Computed values

Mn5FeBi3Sb3 [R3]; r2SCAN; B0: 58 GPa